crystal  space group  system  functional  remark  result
hydroxylated monoclinic HfO2(001), with 7.6 bridging OH per nm²  -  reaction O-H* + O-Ta(NMe2)4* → (O)2Ta(NMe2)3* + HNMe2 (later ligand exchange; following O-H* + Ta(NMe2)5 → O-Ta(NMe2)4* + HNMe2; the grafted Ta is bonded to two O and one OH of the surface), lateral cell size 1.06 nm²  r2SCAN+rVV10  not checked against measurements  reaction energy at the most stable site found, to the separated products -0.59 eV; ΔE_rxn to the adsorbed products, prior to product desorption -0.94 eV
α-quartz SiO2(10-10) with 7.6 vicinal silanols per nm², after adsorbing 6.1 HF per nm²  -  removal of one surface atom as H2O(g), A = 1.31 nm² per surface cell  r2SCAN+rVV10  not checked against measurements; an upper bound  energy required for removal at the least strongly held site found, any ligands being taken from the surface 0.76 eV
TaC  Fm-3m  shear plane (001), shear direction [110], remaining stresses zero  r²SCAN  past the first instability in r2SCAN  d(Ta–C) of the most stretched bond at shear strain γ = 21% 2.318 Å; d(Ta–C) of the most stretched bond at shear strain γ = 24.5% 2.359 Å; d(Ta–C) of the most stretched bond at shear strain γ = 25.7% 2.375 Å; d(Ta–C) of the most stretched bond at shear strain γ = 28% 2.410 Å; d(Ta–C) of the most stretched bond at shear strain γ = 31.5% 2.471 Å
lone W adatom at a square-microfaceted A step on Zn(0001)  -  -  r2SCAN+rVV10  the adatom is metastable, as it's lower once it enters or rearranges the surface; the adatom is partly embedded, or the surface buckles under it; probably depends on the cell's size  d(Zn)_min at the bottom of the step 2.42 Å; QTAIM charge at the foot of the step 0.15 e; magnitude of the Hirshfeld-partitioned spin moment at the step foot 0.00 μB
single Br atom inserted into amorphous Ti35Si22N43  -  single-cell value, site of lowest energy, neighbors Ti (2.52 Å), Ti (2.63 Å), Ti (2.69 Å), Ti (2.71 Å)  r²SCAN  a most stable site has a host atom moved to another place, and a lower one may have been missed; a learned potential made the glass  lowest of the three Br vibrational frequencies with host atoms fixed 129 cm^-1; Br vibrational frequency (host atoms fixed, middle of three modes) 173 cm^-1; frequency of the highest of three localized Br vibrations with the host held fixed 216 cm^-1
hexagonal La2O3  P-3m1  N on O's site next to N on O's site, charge -1, spin 1/2, on the O site with 6 La at a mean 2.73 Å and the O site with 4 La at a mean 2.39 Å, about Cs symmetry, nucleus: O with 4 La at 2.37 to 2.45 Å, 3.07 Å from the atom with the most spin  HSE  this charge is never the stable one  ¹⁷O principal hyperfine coupling constant (smallest in magnitude) -0.17 MHz; ¹⁷O principal hyperfine coupling constant (middle by magnitude) -0.19 MHz; largest-magnitude principal value of the ¹⁷O hyperfine tensor -9.31 MHz; core correction A1c to the ¹⁷O Fermi-contact hyperfine coupling 2.31 MHz
intermediate in the aqueous cleavage of the Si-H bond of Si(OSiH3)2(SiH3)-H (a cluster model of silicon's native oxide) by NH2O⁻  -  3 further explicit waters, etchant at 1 mol/L, associative path; at this point: adduct  ωB97M-V/SMD//B3LYP-D4  -  WBI(Si–H_leaving) 0.83; IAO net charge q(Si) of the central atom 1.21 e; partial charge on the leaving hydrogen from intrinsic atomic orbital analysis -0.23 e
reactant complex of the gas-phase abstraction Pt(CH3)3Cp + CH3 → Pt(CH2)(CH3)2Cp + CH4  -  S = 1/2  ωB97X-D3(BJ)  -  scissile C–H bond distance 1.10 Å; Mayer bond order (MBO) of the C–H bond cleaved during the reaction 0.95; d(C–H) for the bond formed by the reaction 3.07 Å; carbon-hydrogen bond order from Mayer analysis for the bond that the reaction forms 0.00
clean (0001) surface of ruthenium  -  one impact of a neutral 5 eV Cl atom, incident at 90° to the surface plane, undeflected path 0.77 and 1.30 Å from Ru atoms at the top and 2.0 Å below it, respectively, target temperature 0 K, depth increasing inward from the highest host atom  r2SCAN molecular dynamics  the total energy wasn't well conserved; one trajectory, not a mean  projectile kinetic energy Ek at time 61 fs 4.71 eV; projectile kinetic energy Ek at time 73.5 fs 4.49 eV; projectile kinetic energy Ek at time 131.1 fs 3.06 eV; projectile kinetic energy Ek at time 190.3 fs 4.11 eV; projectile kinetic energy Ek at time 238.2 fs 1.74 eV; projectile kinetic energy Ek at time 369 fs 0.64 eV
Si3N4(0001) (β phase, NH2: 6.0 nm⁻², NH: 6.0 nm⁻²)  -  V atom (in C6H14O3V; bonded to 3 O, and to N of the surface) of the adsorbed product of the step N-H* + VO(OiPr)3 → N-VO(OiPr)2* + iPrOH, surface concentration Γ = 0.67 nm⁻²  PBEsol ΔSCF on r2SCAN+rVV10 geometries  its lab check passed, but had no case like this; its calibration, in a metal, may not carry over; the product may have lower forms; less sure, as electrons probably drifted into a level that the hole pulls down; less sure for a transition metal in a compound  V 2p3/2 binding energy (referenced to the vacuum level of the adsorbate-free surface, calibrated to one measured line) 519.93 eV
ScAl  Pm-3m  isolated [110] nanowire with a diameter of 0.45 nm, made, wire stoichiometry Al2Sc2, 4 atoms in the 1D unit cell, temperature 300 K, axial current flow  PBEsol on rescaled r2SCAN geometries  not checked against measurements; functionals differ widely on its moments  G_ball (ΔEF = -0.2 eV) 3.02 G₀; G_ball (ΔEF = -0.1 eV) 0.696 G₀; G_ball (ΔEF = +0.1 eV) 0.768 G₀; G_ball (ΔEF = +0.2 eV) 1.93 G₀
an N vacancy with added 2 H near the interface of Al2O3 on GaN(0001)  -  0.9 Å into the GaN from interface 2, the N face, (000-1), of GaN against Al2O3  HSE  one site in one model; not checked against measurements  binding energy of 2 H relative to free atoms (positive = bound), in charge state +2 before and after 5.42 eV; binding energy of 2 H relative to free atoms (positive = bound), in charge state +1 before and after 3.64 eV; binding energy of 2 H relative to free atoms (positive = bound), in charge state 0 before and after 3.96 eV; binding energy of 2 H relative to free atoms (positive = bound), in charge state -1 before and after 4.76 eV; dissociation energy into 2 free H atoms, Fermi level at midgap of GaN 5.08 eV; E_bind (positive = bound) referenced to 2 H atoms in vacuum, EF = EC of GaN 3.64 eV